Computed values

cubic diamond (carbon), Se on a lattice site by DFT (r2SCAN) => Se–C nearest-neighbour bond length for charge -1 1.82 Å, off-center displacement of Se (charge state -1) 0.27 Å